Calculated properties

crystal & symmetry & case & theory & remark & heat of solution from its element [eV] \\
\hline
L12 Fe3Ga & Pm-3m & dilute Mn solute & r2SCAN & it replaces Fe; with a chemical potential of -0.14 eV for the replaced atom & -0.01 \\